Computed values

Compound & Symmetry & Case & Method & Remark & Result & expt. \\
\hline
monoclinic SnTe$_{5}$(100) slab & P2/m & 5.5 Å film & r²SCAN+D3(BJ)-ATM & - & electron affinity 5.51 eV & - \\
tetragonal Ag$_{3}$Mg$_{4}$ & I4/mmm & - & MS-PBEl & doubtful: it includes the strain energy of another functional's geometry & formation energy -0.26 eV per atom & - \\
cubic AlMn & Pm$\bar{3}$m & - & r2SCAN & - & density of states within about 0.4 eV of the Fermi level 0.594 states/eV per atom; spin polarisation near the Fermi level -15.71 %; largest spin moment on one atom 2.908 μB & AlMn (τ, P4/mmm): ordered moment 1.94 μB (for Mn) \\
orthorhombic HgTl$_{2}$Se$_{2}$(010) slab & Pbam & 11.4 Å film & HSE06 & - & electron affinity 3.63 eV & - \\